Simulation summary

compound  space group  case  functional  result
alpha-quartz SiO₂  P3₂21  C_O–Ge_Si pair, charge 0, C1 symmetry  PBEsol at r2SCAN's lattice  bond length r(C–Si) in the defect centre 1.801 Å
baddeleyite-type HfO₂  -  Ruᵢ, charge +1, spin 1/2, about Ci symmetry, nucleus: O with 1 Ru at 2.06 Å and 3 Hf at 2.10 to 2.20 Å, 2.06 Å from the atom with the most spin, mean of 2 alike  PBEsol on HSE06 geometries  a_iso(¹⁷O) -1.84 MHz; ¹⁷O axial hyperfine parameter b with A∥ = a + 2b -3.01 MHz; e²qQ/h for ¹⁷O -3.38 MHz; spin-up minus spin-down electron count in the atom's Voronoi cell 0.017 electrons